First-principles data

* HfPdZn$_{4}$ (P4/mmm), neutral Pd antisite on the Zn site (Pd$_\text{Zn}$) (13-fold site), 24-atom simulation cell, with respect to the elemental phases: r2SCAN+SOC energy of formation -0.92 eV
* RuIr$_{4}$ (I4/m), (100) slab, film 6.0 angstroms in thickness: HSE06 DOS within ~0.2 eV of E$_{F}$ 0.990 states/eV per atom
* Rb$_{2}$CaCl$_{2}$I$_{2}$ (I4/mmm): r2SCAN direction-averaged hole mass m$_{h}$ (harmonic mean) 1.362 m_0
* WTi3C4 (I4/mmm), (100) surface, 8.6 Å film: PBEsol surface formation energy 1.70 J/m2
* Ti$_{5}$Ge$_{2}$Bi (Fmmm), Zn substitutional on Ge (Zn$_\text{Ge}$), substitution level 1/8: r2SCAN DOS within ~0.4 eV of E$_{F}$ 1.005 states/eV per atom
* BaGaSbF (P4/nmm), (100) slab, film 9.6 angstroms in thickness: HSE06 valence band maximum below the vacuum level 3.59 eV
* TiVAs (P4/nmm), (100) surface, 10.6 Å film: vdW-DF2 electron work function 3.73 eV
* Cs$_{2}$RbMnO$_{4}$ (Imm2), (100) slab, film 6.3 angstroms in thickness: r2SCAN magnetic moment per atom 0.25 μB per atom
* Ti$_{2}$NiAl$_{3}$, thin (10-10)-oriented layer, around 9 Å in thickness, indices relative to the ordered structure's axes: HSE06 DOS within ~0.2 eV of E$_{F}$ 0.341 states/eV per atom, degree of spin polarisation around E$_{F}$ -28.89 %, highest spin magnetic moment among all atomic sites 1.181 μ_B
* YSc$_{4}$Hf (Amm2), Zr substitutional on Y (Zr$_\text{Y}$), substitution level 1/6: PBEsol substitutional energy -0.08 eV
* HfMn (Fd-3m), Ti substituting for Hf, 1 in 12: r2SCAN+rVV10 (remark: doubtful: the run may have ended in a false, metastable or unconverged electronic or spin state) DOS within ~0.4 eV of E$_{F}$ 0.956 states/eV per atom, degree of spin polarisation around E$_{F}$ -40.67 %, total magnetic moment per cell 26.21 μ_B, highest spin magnetic moment among all atomic sites 3.308 μ_B
* La$_{4}$AgIn (P4/mmm), (110) slab, film 5.5 angstroms in thickness: HSE06 electron work function 3.15 eV
* Ba$_{3}$P$_{2}$O$_{8}$ (R-3m), Si substitutional on P (Si$_\text{P}$), substitution level 1/8: HSE06 computed widest gap in the density of states around E$_{F}$ 5.836 eV, total magnetic moment per cell 1 μ_B, highest spin magnetic moment among all atomic sites 0.521 μ_B
* Cr$_{3}$Co (Cmcm), (001) slab, film 8.0 angstroms in thickness: r2SCAN (remark: doubtful) DOS within ~0.2 eV of E$_{F}$ 0.898 states/eV per atom, degree of spin polarisation around E$_{F}$ 41.31 %, highest spin magnetic moment among all atomic sites 2.775 μ_B
* TaPt$_{2}$SSe$_{5}$ (Cm): LDA (remark: doubtful: it includes the strain energy of another functional's geometry) enthalpy of formation -0.45 eV atom⁻¹
* Y4Se3S (Pm-3m), La substituting for Y (next to 6 Se), 1 in 16: PET-MAD-S 1.6 (machine-learned potential) substitutional energy -0.20 eV
* Zr2FeAl3 (R-3m), Hf substituting for Zr, 1 in 8: r2SCAN substitutional energy 0.16 eV
* CsKPdH$_{4}$ (I-4m2): HSE06 (remark: doubtful) direction-averaged hole mass m$_{h}$ (harmonic mean) 8.289 m_0
* ScMnGe (Pnma): MACE-MPA-0 (machine-learned potential) (remark: not the ground state) volume per atom 16.7 Å3/atom
* Pd$_{8}$Al (I4/mmm), (001) slab, film 3.9 angstroms in thickness: PBEsol surface formation energy 1.94 J/m2
* TiVSi$_{4}$ (C2/m), (001) slab, film 21.2 angstroms in thickness: HSE06 (remark: doubtful: it includes the strain energy of another functional's geometry) surface formation energy 1.44 J/m2
* SrCaNI (P-6m2), neutral Sr vacancy defect (v$_\text{Sr}$), 32-atom simulation cell, with respect to the elemental phases: HSE06 (remark: doubtful: it includes the strain energy of another functional's geometry) energy of formation 4.46 eV
* Y2Mg3SiGe (P-1): r2SCAN+D3(BJ)-ATM (remark: doubtful: it includes the strain energy of another functional's geometry) enthalpy of formation -0.53 eV atom⁻¹
* IrAsTe (P2$_{1}$3), (001) slab, film 9.2 angstroms in thickness: BLYP (remark: doubtful: it includes the strain energy of another functional's geometry) surface formation energy 0.81 J/m2